Calculated properties

crystal  case  functional  remark  result
Co_3 on Si(100)-(2×1) fully terminated by F at one F per dimer atom  lowest-energy structure found, surface reactions included  DFT (PBEsol)  the same calculation in r2SCAN+rVV10 missed its lab check; an atom lies within the surface; it reacts with the surface, and a lower structure may well be missing  binding energy per atom against isolated adatoms (positive if bound) -0.33 eV; energy per atom relative to the bulk metal 0.88 eV; binding energy per atom against free atoms (positive if bound) 4.94 eV
bare W(110)  ordered monolayer of the amine C18H39N (R-NH2 → RNH2*, R = octadecyl), 3.54 molecules per nm², 1 per cell  BEEF-vdW on rev-vdW-DF2 geometries  this kind of calculation missed its lab check; such changes were mostly too negative  change in work function on coating -2.58 eV
reaction Al(MeCp)(CH3)* → Al(CH3)* + (MeCp)* on Al/Sc-terminated Al3Sc(111)  -  rev-vdW-DF2  this method missed its lab check; the saddle has no imaginary mode on a rigid slab  activation barrier from the adsorbed reactant 0.12 eV
a-Si3N4 slab terminated by NH2 (4.3 nm⁻²) and NH (4.3 nm⁻²)  reaction N-H* + Ru(tmm)(CO)3 → N-Ru(CO)3(tmm·H)* (Ru(tmm)(CO)3 = tricarbonyl(trimethylenemethane)ruthenium) at a full inhibitor layer of CF3COOH (bound by CF3COOH + NH2* → C2O2F3* + NH3; 3.4 per nm²), less one molecule per cell,, supercell area of 1.16 nm²  rev-vdW-DF2//r2SCAN+rVV10  not checked against measurements; from a constrained structure, not a true saddle; its edge-sharing tetrahedra may be unusually reactive; one patch of a glass that a learned potential made; the slab has a lower form; the true top may be higher  transition-state energy (relative to the separated reactants) 0.63 eV; activation barrier (from the adsorbed state) 1.23 eV; shift of the transition-state energy by the inhibitor (inhibited less uninhibited surface, each at its best site) 0.24 eV